Computed values

| Formula | Case | Method | Remark | CTL (+2/+1) referenced to the valence band edge, +2% in-plane biaxial strain on (001) [eV] |
|---|---|---|---|---|
| monoclinic hafnium oxide | defect pair of a silicon dopant on a hafnium site and a nitrogen interstitial, lowest-energy configuration for each charge state | HSE06 hybrid DFT | the supercell may bias an open shell's anisotropy; a charge isn't stable at this strain; not checked against measurements | 2.625 |